First-principles data

[r2SCAN] MgBe5NiO8 (Immm, no. 71) (remark: doubtful: the cell and its end members may not have kept one structure): energy of mixing ΔE_mix (reference states: Mg6NiO8 and Be6NiO8, both in space group Fm-3m) = 51.91 meV per atom